Calculated properties

formula; space group; method; remark; highest zone-center phonon [cm⁻¹]
Cd4MnPd5; P4/mmm; SevenNet-l3i5 (machine-learned potential); "not the ground state; without LO-TO splitting"; 230